DFT results

W_6 supported on adsorbate-free hexagonal-phase La2O3(0001), lowest form found, unreacted with the surface | GGA-PBEsol (remark: the same calculation in r2SCAN+rVV10 missed its lab check; rests on an intact structure that is metastable against reacting with the surface) | energy per atom to break the cluster up completely into isolated adatoms on the surface 3.08 eV | energy cost of splitting off one atom as an isolated adatom 4.16 eV | E_form per atom (vs. bulk metal) 2.88 eV | per-atom atomisation energy of the adsorbed cluster into gas-phase atoms, leaving the clean slab 6.26 eV | binding energy relative to separate adsorbed clusters of 3 and 3 atoms (positive if bound) 5.19 eV
hydroxylated monoclinic HfO2(-111), with 2.3 terminal OH and 2.3 bridging OH per nm², reaction O-H* + SiI4 → O-SiI3* + HI (first ligand exchange), 1.31 nm² cell | RPBE//r²SCAN+rVV10 (remark: not checked against measurements; includes a rearrangement of the surface; the reference surface relaxed to a lower form; the surface rearranged as it relaxed) | binding energy of the reactant to the surface (negative if bound) 0.43 eV
amorphous HfO2 on monolayer MoS2, O atom (bonded to 3 Hf at 1.97 to 2.23 Å; 3.8 Å from the defect's centre; 4.2 Å into the amorphous HfO2 from the interface) at an O vacancy with added F (charge +1; 1.0 Å into the amorphous HfO2 from the interface) in a stack | HSE06 ΔSCF on HSE06+D3(BJ) geometries (remark: atoms' shifts narrowly missed their lab check; one small model of the interface) | ΔBE(O 1s) vs. the interior mean of defect-free amorphous HfO2 0.38 eV
monoclinic zirconium(IV) oxide, Nb_Zr–V_O complex, charge -2, spin 1/2, on the O site with 4 Zr at a mean 2.21 Å, about C1 symmetry, nucleus: Zr with 6 O at 2.08 to 2.26 Å, 3.2 Å from the atom with the most spin | PBEsol on HSE06 geometries (remark: not checked against measurements) | ⁹¹Zr quadrupole coupling constant CQ -29.4 MHz
SiO2(101) (α-cristobalite, 4.9 single silanols/nm²), band of the bend of OH bonded to Mg and Si (one mode per cell) at the reacting site after the step O-SiMe3* + MgCp2 → O-Mg(C5H5)* + Si(C5H5)Me3 (earlier: SiMe3(NMe2) binds at O-H and loses NMe2 as HNMe2), 1.6 nm² cell | GGA-PBEsol (remark: such values missed their lab check in r2SCAN+rVV10; the product may have lower forms) | harmonic vibrational wavenumber ν̃ 949 1/cm
one Se atom on suspended monolayer graphene with a mono-H-terminated V6 vacancy (6 terminated rim atoms) | rev-vdW-DF2 on r²SCAN+rVV10 geometries (remark: r2SCAN+rVV10 missed the one such barrier measured; partly strain, at r2SCAN+rVV10's lattice constant) | relative energy ΔE at the permeation TS (vs. free atom) -0.09 eV
fluorinated anatase TiO2(101), with 5.2 terminal F and 5.2 bridging F per nm², recoil ejection of F from the surface, kick along the outward normal to the F atom, which has 1 F-Ti bond to the surface and is outermost, 1.16 nm² cell at 0 K | r²SCAN (remark: not checked against measurements) | neutral F removal energy at frozen geometry 5.56 eV
hafnium zirconate (space group P-1, #2), K_i, an ordered alloy | DD-RSH-CAM (remark: a lower state may be missing; the carriers may be the host's own; a further charge may be stable; this method missed its lab check) | max. stable charge state q 1 e | lowest stable charge state 0.00 e
monoclinic (P21/c) ZrO2 with Ba on 6.25% of the cation sites and compensating vacancies on 3.12% of the O sites, clamped to the polar phase's (111) plane at 0% biaxial strain, in its own lowest orientation, one quasi-random Zr30Ba2O62 cell | r²SCAN+rVV10 (remark: not checked against measurements; the monoclinic phase is strongly distorted) | ΔE vs. polar Pca21 film 47.1 meV per formula unit
diamond cubic Si (space group Fd-3m), S on Si's site next to Se on Si's site, charge +1, spin 1/2, about C3v symmetry, nucleus: Si with 4 Si at 2.35 to 2.36 Å, 4.62 Å from the atom with the most spin, mean of 3 alike | r²SCAN on HSE06 geometries (remark: probably depends on the cell's size; sensitive to the k-mesh; the isotropic part lacks core polarization) | isotropic ²⁹Si hyperfine parameter A_iso -12.9 MHz | ²⁹Si anisotropic HFCC A_aniso (A∥ = A_iso + 2A_aniso) -0.46 MHz
pristine RuAl(110), surface Ru atom (bonded to 6 Al and 4 Ru, and to Pt of the adsorbate; level with the adsorbate-free surface's top heavy atom) beside intact adsorbed Pt(MeCp)Me3, coverage 1.00 per nm² | PBEsol ΔSCF on r²SCAN+rVV10 geometries (remark: its lab check passed, but had no case like this; partly dissociated, with a bond stretched by over 18%; its calibration, in a metal, may not carry over; at best metastable, as a reacted form is lower) | Ru 3d5/2 BE (vs. EF, one-point calibration to experiment) 278.78 eV
a-GaZnO (Ga:Zn = 5:1), O atom (bonded to 2 Ga and 1 Zn at 1.81 to 1.98 Å), defect-free, quenched sample 6 | HSE06 on r²SCAN geometries (remark: such values missed their lab check; a learned potential made the glass) | ¹⁷O quadrupolar coupling constant C_Q 4.88 MHz
a-InGaZnO (In:Ga:Zn = 1:1:4), Zn atom (bonded to 4 O; 2.94 Å from the defect) at interstitial H (charge -1; as a hydroxyl; nearest metals Zn at 2.3 Å, Zn at 2.7 Å, Zn at 2.7 Å, Ga at 2.8 Å and In at 2.8 Å) | r²SCAN (remark: not checked against measurements; a learned potential made the glass; metals trap two of the electrons, and in HSE06 such forms are almost never as stable as charge +1; includes a lasting rearrangement of the glass; without the cell's charged background, about 0.2 eV higher per unit of positive charge; with the core hole its sign may differ) | initial-state Zn 1s binding energy relative to the average for zinc in the defect-free film -0.09 eV | initial-state zinc 1s core-electron binding energy minus that of the same atom without the defect -0.06 eV
Bi adatom on free-standing 1L 1H-WS2 with one top-face S atom exchanged for O | RPBE on r²SCAN+rVV10 geometries (remark: the same calculation in r2SCAN+rVV10 missed its lab check) | depth of the deepest binding site below the free-atom energy (positive if bound) -0.11 eV | ETS (through-sheet penetration, free atom = 0) 9.30 eV | most favorable site energy, adatom on the perfect sheet as reference 0.03 eV | transition-state energy for passing through the sheet, relative to an adatom on the pristine sheet 9.23 eV
Mn incorporated on an interfacial Ni lattice site in a commensurate NiAl(110)/Ru(0001) heterostructure, substituting on the most open Ni site, one solute atom per 0.93 nm², matched at 8:15 surface cells, rotated by 30°, Ru strained by -0.2% and -2.2% | r²SCAN (remark: not checked against measurements; an idealized interface, with no sites tried inside the Ru) | E_seg relative to a substitutional site in bulk NiAl (negative if bound) -0.85 eV
the reaction CH3CH2OH* → CH3CHOH* + H* on Mo(110) precovered with 8.9 Cl per nm², 1.12 nm² cell | rev-vdW-DF2 (remark: this method missed its lab check on clean surfaces' barriers; the layer rearranges into a higher form than its reference, and a lower one may exist; an adsorbed state may be short-lived; only an estimate, as no saddle converged) | Ea of the reverse step, with the products adsorbed apart as the reference 0.15 eV